HfNbMo2N4 (P2/m), using the HfZrMo2N4 cell parameters; PBEsol; electrical resistivity at 300 K: 37 uOhm cm